DFT results

NiMnF6 (space group R-3), temperature: 300 by r2SCAN+U -> Γ_4ph/Γ_total of heat-carrying phonons at 300 K (r2SCAN+U, BTE) 7.7 %, Λ50 (r2SCAN+U phonon BTE, 300 K) 31.8 nm
MnAl2O4 spinel, temperature: 300 by r2SCAN+U -> Γ_4ph/Γ_total of heat-carrying phonons at 300 K (r2SCAN+U, BTE) 2.6 %, Λ50 (r2SCAN+U phonon BTE, 300 K) 58.2 nm
tetragonal KCuO2 (space group P4/mbm) by r2SCAN+U -> Γ_4ph/Γ_total of heat-carrying phonons at 300 K (r2SCAN+U, BTE) 19.2 %
trigonal Ni2Al2Ge2O9 (space group P-3c1), temperature: 300 by r2SCAN+U -> Γ_4ph/Γ_total of heat-carrying phonons at 300 K (r2SCAN+U, BTE) 3.2 %, Λ50 (r2SCAN+U phonon BTE, 300 K) 85.4 nm